Simulation summary

Rb2Cu2US4 (space group C2/m, monoclinic) / DFT (r2SCAN) / mean atoms-in-molecules (AIM) charge on Rb: 0.81 e / mean atoms-in-molecules (AIM) charge on Cu: 0.47 e / mean atoms-in-molecules (AIM) charge on U: 2.05 e / mean atoms-in-molecules (AIM) charge on S: -1.15 e
Sr2In3Ga5 (space group P-4m2, tetragonal) / DFT (r2SCAN) / mean atoms-in-molecules (AIM) charge on Sr: 1.40 e / mean atoms-in-molecules (AIM) charge on In: -0.32 e / mean atoms-in-molecules (AIM) charge on Ga: -0.37 e
ZrTi2Pd8 (space group C2/m, monoclinic) / DFT (r2SCAN) / mean atoms-in-molecules (AIM) charge on Zr: 1.79 e / mean atoms-in-molecules (AIM) charge on Ti: 1.55 e / mean atoms-in-molecules (AIM) charge on Pd: -0.61 e
Th2Ni4ZnSi3 (space group P-4m2, tetragonal) / DFT (r2SCAN) / mean atoms-in-molecules (AIM) charge on Th: 1.81 e / mean atoms-in-molecules (AIM) charge on Ni: -0.69 e / mean atoms-in-molecules (AIM) charge on Zn: 0.02 e / mean atoms-in-molecules (AIM) charge on Si: -0.30 e
Ga2TeSeS (space group Cc) / r2SCAN+rVV10 / mean atoms-in-molecules (AIM) charge on Ga: 1.01 e / mean atoms-in-molecules (AIM) charge on Te: -0.43 e / mean atoms-in-molecules (AIM) charge on Se: -0.73 e / mean atoms-in-molecules (AIM) charge on S: -0.86 e
Sc3RhGaAl2Sn2 (space group Amm2, orthorhombic) / DFT (r2SCAN) / mean atoms-in-molecules (AIM) charge on Sc: 1.50 e / mean atoms-in-molecules (AIM) charge on Rh: -2.93 e / mean atoms-in-molecules (AIM) charge on Ga: -0.26 e / mean atoms-in-molecules (AIM) charge on Al: 1.30 e / mean atoms-in-molecules (AIM) charge on Sn: -1.95 e
Mn2O3(OH) (space group Pmc21, orthorhombic) / r2SCAN+U / mean atoms-in-molecules (AIM) charge on Mn: 1.94 e / mean atoms-in-molecules (AIM) charge on O: -1.13 e / mean atoms-in-molecules (AIM) charge on H: 0.65 e
(O2)Zn2F6 (space group P2/c, monoclinic) / r2SCAN+rVV10 / mean atoms-in-molecules (AIM) charge on Zn: 1.63 e / mean atoms-in-molecules (AIM) charge on O: 0.27 e / mean atoms-in-molecules (AIM) charge on F: -0.63 e
NaLiSe (space group Pnma, orthorhombic) / DFT (r2SCAN) / mean atoms-in-molecules (AIM) charge on Na: 0.84 e / mean atoms-in-molecules (AIM) charge on Li: 0.87 e / mean atoms-in-molecules (AIM) charge on Se: -1.71 e
BaCa2LaAu (space group P4/mmm, tetragonal) / DFT (r2SCAN) / mean atoms-in-molecules (AIM) charge on Ba: 0.63 e / mean atoms-in-molecules (AIM) charge on Ca: 1.13 e / mean atoms-in-molecules (AIM) charge on La: 0.07 e / mean atoms-in-molecules (AIM) charge on Au: -2.95 e
Cs2YAgAt6 (space group Fm-3m, cubic) / r2SCAN+rVV10 / mean atoms-in-molecules (AIM) charge on Cs: 0.85 e / mean atoms-in-molecules (AIM) charge on Y: 1.87 e / mean atoms-in-molecules (AIM) charge on Ag: 0.35 e / mean atoms-in-molecules (AIM) charge on At: -0.65 e
MgPd2Ga4 (space group P42/mnm, tetragonal) / DFT (r2SCAN) / mean atoms-in-molecules (AIM) charge on Mg: 1.57 e / mean atoms-in-molecules (AIM) charge on Pd: -1.14 e / mean atoms-in-molecules (AIM) charge on Ga: 0.18 e